DFT results

With r2SCAN meta-GGA, we obtain for HfTiN in Pmn21 (+0.8% uniaxial strain along [010]) a lattice constant a of 3.134 Å, a lattice constant b of 5.228 Å, a lattice constant c of 5.065 Å, a density of 9.619 g/cm³, a mean distance to the nearest neighbour of 2.138 Å and a shortest distance from N to its first shell of neighbours of 2.097 Å.

With GGA-PBE, we obtain for a freestanding sheet of BiTaO2Se2 a calculated band gap of 0.00 eV.